Simulation summary

rhombohedral Mo$_{2}$Nb$_{2}$C$_{3}$ (R3m) (4/4 SL) was studied in PBEsol, where its computed E$_{gap}$ equals 0.00 eV.